Computed values

formula  symmetry  case  method  result
Au7Cd2Ag  Cm  -  DFT-r2SCAN  density 15.84 g/cm³; mean distance to the nearest neighbour 2.906 Å; mean distance from Ag to its 12 nearest neighbours 2.932 Å; mean distance from Cd to its 12 nearest neighbours 2.942 Å
AgCu2  -  (11-20) film, about 8 Å thick ({211} on the underlying cubic axes), with Al for the outermost Ag  HISS  density of states within about 0.2 eV of the Fermi level 0.248 states/eV per atom